{"formula": "low-density non-crystalline InGaZnO4 (mass density 4.75 g/cm³)", "case": "O atom (bonded to 2 In and 1 Ga; 2.76 Å from the defect) at an O vacancy holding one H (charge -1; as H on metal; the missing O was bonded to 1 In, 1 Ga and 1 Zn; nearest metals In at 2.0 Å, Zn at 2.0 Å, Ga at 2.0 Å, Ga at 3.0 Å and Zn at 3.7 Å)", "xc": "LAK on r2SCAN geometries", "remark": "such values missed their lab check; a learned potential made the glass; it may ionize in a larger cell; metals trap two of the electrons, and in HSE06 such forms are almost never as stable as charge +1", "quadrupole coupling C_Q of ¹⁷O [MHz]": 4.31}
{"formula": "rutile TiO2 with 1 Al for Ti and 1 Ta for Ti in 8 formula units", "case": "lowest arrangement found, (110) film at +2% biaxial strain, space group P1", "xc": "r2SCAN+rVV10", "remark": "not checked against measurements; for one orientation of the dopants", "effective coordination number of Al": 5.9, "largest displacement of Al from its ideal site [Å]": 0.01, "mean bond length of Ta [Å]": 1.987, "shortest bond of Ta [Å]": 1.964, "effective coordination number of Ta": 6, "largest displacement of Ta from its ideal site [Å]": 0.04}
{"formula": "Hf(MeCp)2Me(OMe) adsorbed on amorphous SiO2 with 4.1 OH per nm²", "case": "coverage 0.69 per nm², intact", "xc": "ωB97M-V//r2SCAN+rVV10", "remark": "the same calculation in r2SCAN+rVV10 missed its lab check; one small patch, and a learned potential made the glass; the surface is metastable, as it has a lower form", "adsorption energy (negative if bound) [eV]": -1.59}
{"formula": "amorphous Ga-Zn mixed oxide with a molar Ga-to-Zn ratio of 1:2", "case": "O atom (bonded to 4 Zn; 2.98 Å from the defect) at an O vacancy (charge 0; the missing O was bonded to 1 Ga and 3 Zn; nearest metals Zn at 1.5 Å, Ga at 1.7 Å, Zn at 2.0 Å, Zn at 3.1 Å and Zn at 3.2 Å)", "xc": "r²SCAN", "remark": "such values missed their lab check; a learned potential made the glass", "quadrupole coupling C_Q of ¹⁷O [MHz]": 2.59, "field-gradient asymmetry η": 0.39}
{"formula": "amorphous indium gallium zinc oxide with an atomic ratio of In:Ga:Zn = 2:2:1", "case": "O atom (bonded to 3 In and 1 Ga at 1.86 to 2.41 Å), defect-free, quenched sample 8", "xc": "HSE06 on r2SCAN geometries", "remark": "such values missed their lab check; a learned potential made the glass", "quadrupole coupling C_Q of ¹⁷O [MHz]": -3.05}
{"formula": "epitaxial Os strained to the in-plane lattice of V(110)", "xc": "r2SCAN+rVV10", "lower principal misfit strain (positive if stretched) (against its own hcp (0001)) [%]": -11.0, "higher principal misfit strain (positive if stretched) (against its own hcp (0001)) [%]": 9.0, "biaxial misfit strain (positive if stretched) (against bcc (110) at the same volume per atom) [%]": -1.8}
{"formula": "gaseous RuI", "case": "name: ruthenium monoiodide", "xc": "PBE0-D3(BJ)//ωB97X-D3(BJ)", "remark": "not checked against measurements", "vertical ionization energy [eV]": 7.74, "adiabatic ionization energy [eV]": 7.74, "adiabatic electron affinity [eV]": 1.56}
{"formula": "reaction RhCp(CO)2* → RhCp(CO)* + CO* on Rh(111)", "xc": "rev-vdW-DF2", "remark": "this method missed its lab check; it probably has a faster way to split", "activation barrier from the adsorbed reactant [eV]": 0.05, "energy of the transition state relative to the gas-phase reactant [eV]": -3.12}
{"formula": "bixbyite In2O3", "sg": "Ia-3", "case": "pair made of a N-on-O substitution and a N-on-O substitution, charge +3, spin 1/2, about C1 symmetry, nucleus: In with 5 O at 2.08 to 2.17 Å, 2.75 Å from the atom with the most spin", "xc": "HSE06", "remark": "the isotropic part lacks core polarization", "isotropic ¹¹⁵In hyperfine coupling a [MHz]": 21.6, "axial ¹¹⁵In hyperfine coupling b (A∥ = a + 2b) [MHz]": 2.53}
{"formula": "reaction Ti(CH3CH(CH3)O)2* → Ti(CH3CH(CH3)O)* + CH3CH(CH3)O* on N/Ti-terminated TiN(100)", "xc": "rev-vdW-DF2", "Ti-O distance in the transition state (breaking bond) [Å]": 3.95, "magnitude of the transition state's imaginary frequency (rigid slab) [cm-1]": 44, "net Bader charge on the adsorbate in the transition state [e]": -0.10, "zero-point correction to the forward barrier [eV]": -0.02}
{"formula": "m-HfO2 (110) slab in vacuum (P21/c, 12 cation layers)", "case": "bare", "xc": "r2SCAN+rVV10", "remark": "this method missed its lab check", "change from the bulk in the spacing between cation layers 1 and 2 (counted from the surface, mean of both faces) [%]": -16.2, "change from the bulk in the spacing between cation layers 2 and 3 (counted from the surface, mean of both faces) [%]": 7.0, "change from the bulk in the spacing between cation layers 3 and 4 (counted from the surface, mean of both faces) [%]": -4.2, "change from the bulk in the spacing between cation layers 4 and 5 (counted from the surface, mean of both faces) [%]": 1.5, "change from the bulk in the spacing between cation layers 5 and 6 (counted from the surface, mean of both faces) [%]": -1.0, "change from the bulk in the spacing between cation layers 6 and 7 (counted from the surface, mean of both faces) [%]": 0.6}
{"formula": "germanium-doped Hf0.5Zr0.5O2 in the polar Pca2_1 phase, Ge on 18.8% of cation sites", "case": "stress-free, one quasi-random Hf13Zr13Ge6O64 cell, uniform polarization reversal through the tetragonal structure", "xc": "r2SCAN+rVV10", "remark": "not checked against measurements; the polar phase is strongly distorted; the tetragonal structure is distorted; the reversed state isn't stable", "barrier to reach the tetragonal phase [meV per formula unit]": 9.3}
{"formula": "orthorhombic Pca2_1 ZrO2 with Y and Ti on 12.5% and 6.25% of the cation sites and compensating V_O on 3.12% of the O sites", "case": "stress-free, one quasi-random Zr26Y4Ti2O62 cell, single domain, axis 1 the long one and 3 along the polarization as counted from fluorite", "xc": "HSE06", "remark": "not checked against measurements; the polar phase is strongly distorted", "piezoelectric constant e33 [C/m²]": -0.46, "piezoelectric constant e31 [C/m²]": -0.67, "piezoelectric constant e32 [C/m²]": -0.57, "piezoelectric constant e15 [C/m²]": 0.01, "piezoelectric constant e24 [C/m²]": 0.75}
{"formula": "(2×2) phase of fcc-site O on Ir(111) at 1/4 ML coverage", "case": "surface O atom (bonded to Ir, and to C and Ga of the adsorbate; 1.0 Å above the adsorbate-free surface's top heavy atom) beside reacted GaEt3 (split into C2H5Ga (on Ir and O), C2H5 (on O) and C2H5 (on Ir)), coverage 0.98 per nm²", "xc": "r2SCAN+rVV10", "remark": "other products may be lower", "bond length O-Ir [Å]": 2.16, "bond length O-C (to the adsorbate) [Å]": 1.43, "bond length O-Ga (to the adsorbate) [Å]": 1.94}
{"formula": "CuAl2", "sg": "I4/mcm", "case": "suspended (110)-oriented film, 1.84 nm in thickness,, 17 atomic layers, both faces Al-terminated and cut 1.35 Å above the next Al layer, with 4.9 N atoms/nm² adsorbed in an ordered layer on the top face", "xc": "r²SCAN", "height of N above the film's highest atom [Å]": 0.15, "shortest distance from adsorbed N to Al [Å]": 1.81}
{"formula": "amorphous Al2O3 surface with an F coverage of 7.2 nm⁻²", "case": "reaction Al* + NH3(g) → Al(NH3)* at a top Al atom (originally bonded to 2 O and 2 F), 1.11 nm² cell", "xc": "RPBE//r2SCAN+rVV10", "remark": "not checked against measurements; a state may be metastable; one patch of a glass that a learned potential made; the surface is metastable, as it has a lower form", "reaction energy of the ligand's uptake [eV]": -0.89}